Computed values

La3SbBi2 (P-3m1, trigonal); r²SCAN; density of states within about 0.2 eV of the Fermi energy 0.079 states/eV per atom
Zn5HgO6 (C2/m, monoclinic); MACE-MPA-0 (machine-learned potential); volume per atom 11.1 Å³ per atom